## Pd5Au2O8 in P-1
r2SCAN with the gap of HSE06, with independent particles results
k_film(193 nm): 1.41
film n at 193 nm: 2.37

## CdZnSeS in P3m1
r2SCAN+rVV10 results
calculated density: 5.06 g/cm³
energy of cohesion: 3.01 eV/atom

## Pd4Pt16As5Se11 in #1
DFT-r2SCAN results
shear modulus: 45 GPa
elastic modulus: 122 GPa

## Zn4Ta2O9 in #165
DFT-r2SCAN results
lattice contribution to the thermal conductivity at room temperature, maximized over direction (Boltzmann equation, r2SCAN functional): 3.10 W m⁻¹ K⁻¹
r2SCAN-calculated κ_ph/CLTE at room temperature: 0.30 MW/m

## AlWO4 in #12, temperature: 300
Boltzmann equation in the hybrid HSE06 results
mean phonon thermal conductivity at room temperature from Boltzmann transport with the HSE06 hybrid functional: 32.36 W m⁻¹ K⁻¹
smallest eigenvalue of κ_lat (HSE06, phonon BTE, T = 300 K): 18.37 W m⁻¹ K⁻¹
ratio of κ_L along the most conductive direction to that along the least conductive at room temperature (Boltzmann transport, HSE06): 2.45
avg. phonon linewidth/frequency (300 K, BTE, HSE06): 0.89 %
fractional contribution of the wave-like channel to κ_ph at room temperature (BTE, HSE06 force constants): 1.52 %

## Tl2Nb2O7 in #24
SCAN results
mean atomic volume: 13.8 Å^3/atom

## CdZnSb2 in P21/c, temperature: 300
Boltzmann equation in r2SCAN results
r2SCAN BTE lattice thermal conductivity at room temperature, averaged over x, y and z: 1.13 W m⁻¹ K⁻¹
worst-direction phonon thermal conductivity k_ph at room temperature (Boltzmann transport, r2SCAN): 1.01 W m⁻¹ K⁻¹
max/min LTC anisotropy at room temperature (DFT-r2SCAN + BTE): 1.23
average phonon linewidth-to-frequency ratio at room temperature from the Boltzmann transport equation with r2SCAN: 4.95 %
fraction of the phonon thermal conductivity carried by interband tunneling at room temperature (r2SCAN BTE): 13.15 %

## Pb2Bi2SnTe2Se2S2 (0001) surface in #166
r2SCAN+rVV10 results
E_vac − E_VBM: 5.24 eV

## PbPt2Al4O11 in #186
DFT-r2SCAN results
compression modulus: 179 GPa

## Mg2SeS in R3m
DFT-r2SCAN results
compression modulus: 54 GPa

## Hf2IrAl3 in P21/m
DFT-r2SCAN results
compression modulus: 132 GPa

## Au2In3 in #164
DFT-r2SCAN results
mean atomic volume: 23.2 Å^3/atom

## Ba6Y17InO32 in #6
r2SCAN+rVV10 with independent particles and HSE06's gap, where absorption reaches 1 per μm results
remark: by direct transitions alone, 0.83 eV above the indirect gap
optical absorption edge taken at α = 1 μm⁻¹: 3.56 eV

## Zr3Nb2Sn3 in #193
DFT-r2SCAN results
elastic modulus: 86 GPa

## Bi2OF4 in R-3m
BSE on r2SCAN results
O K-edge linear dichroism: 4.72 Mb
Bethe-Salpeter exciton binding energy E_b of the first O 1s absorption peak: 0.5 eV

## Sr3Bi4O9 in #9
DFT-HSE06 results
mean atomic volume: 16.7 Å^3/atom

## LiFe2CrV2O8 in #96
r2SCAN+U results
ΔE_f: -2.22 eV/atom

## Cu4Si in #87
DFT-r2SCAN results
mean atomic volume: 11.5 Å^3/atom

## Zn3Si2As6H4 in #122
evGW0 results
computed E_g: 2.64 eV

## NOF3 in #164
r2SCAN+rVV10 results
calculated density: 2.14 g/cm³
energy relative to the most stable decomposition products: 11 meV/atom
energy of cohesion: 2.65 eV/atom

## NaBeP in #129, element: P
an NMR calculation (GIPAW in r2SCAN-L) results
maximum ³¹P shielding span: 150 ppm

## KTlTe in Pnma, (102) surface
r2SCAN+rVV10 results
γ_surf: 0.29 J m-2

## Ni3In2Se2 in R-3m, (0001) surface, no spin
DFT-r2SCAN results
E_vac − E_F: 4.67 eV

## Lu2Ge2O7 in Fdd2
r2SCANh results
optical permittivity ε_opt: 3.27
lowest optical phonon frequency at Γ: -27 cm-1
highest zone-centre phonon wavenumber with the longitudinal-optical (LO) correction: 991 cm-1